DFT results

[PBEsol] Mn3Ni [Fmmm], nickel-site cobalt, site fraction 1/8 (remark: doubtful): substitution energy E_sub = 0.0 eV
[r2SCAN+rVV10] Fe2CoPt [I-4m2], neutral Fe vacancy (site 2 of 2), 36-atom cell: N(E) within ~0.4 eV of E_F = 0.704 states/eV per atom, spin polarisation of the electronic states near the Fermi level = -62.38 %, net spin magnetic moment per cell = 71.87 Bohr magnetons, maximum spin magnetic moment on a single atom = 3.170 Bohr magnetons
[rev-vdW-DF2] body-centered cubic Au: N(E) within ~0.4 eV of E_F = 0.283 states/eV per atom
[TASK] orthorhombic perovskite YScO3, yttrium-site niobium, 12.5% Nb substitution: net spin magnetic moment per cell = 2 Bohr magnetons, maximum spin magnetic moment on a single atom = 1.553 Bohr magnetons
[HSE06] HfNiSi2 [P4/nmm]: calculated band gap E_g = 0.0 eV
[SevenNet-l3i5 (machine-learned potential)] CaTl2I4 [C2/m]: volume = 43 Å^3/atom
[r2SCAN] Ni2GaGeO6 [R3], gallium-site aluminum, site fraction 1/4: N(E) within ~0.4 eV of E_F = 0.215 states/eV per atom, spin polarisation of the electronic states near the Fermi level = 99.77 %, net spin magnetic moment per cell = 12 Bohr magnetons, maximum spin magnetic moment on a single atom = 1.376 Bohr magnetons
[PBEsol] ordered Zr0.75Ti0.25N [C2/m], nitrogen-site oxygen (next to 2 Ti and 4 Zr), 12.5% O substitution: N(E) within ~0.4 eV of E_F = 0.363 states/eV per atom
[r2SCAN] Mg4PbP2As2 [P4/mmm], neutral native lead interstitial, supercell size: 36 atoms: max. displacement of host atoms = 0.271 Å
[HSE06+D3] InAlCl6 [C2], sheet, 4 layers: E_vac − E_VBM = 8.9 eV
[PBEsol] In4GaAs4Sb [I-4m2], (100) surface, 6.5 Å film (remark: doubtful): workfunction = 4.6 eV
[r2SCAN] V6MnIn [Pm-3], neutral V-on-In antisite, 32-atom cell: average nearest-neighbor outward relaxation at the defect site = -0.089 Å, max. displacement of host atoms = 0.090 Å